Calculated properties

ScPdAs (P-62m) by r2SCAN -> bulk modulus 129 GPa
Tl2HgBr4 (Pbam) by r2SCAN+rVV10 -> bulk modulus 21 GPa
LiBF4 (Cmcm) by r2SCAN+rVV10 -> bulk modulus 37 GPa
ScB3O6 (C2) by r2SCAN -> bulk modulus 80 GPa